mBEEF predicts that CS2 in P42/mnm (+2.25% biaxial strain in the (001) plane) has a computed lowest direct band-gap energy E$_{dir}$ of 3.606 eV. DFT-LDA predicts that a sheet of AuF (on the lattice of TlF) has an EA of 6.85 eV. r²SCAN predicts that ScAl$_{2}$Ga$_{2}$N$_{5}$ in I$\bar{4}$m2, tetragonal ((001)-plane biaxial strain: +1%) has a cell volume per atom of 11.7 A^3/atom. GGA-PBEsol gives Fe3InCd2 in P4/mmm a magnetic moment per atom of 1.23 Bohr magnetons per atom.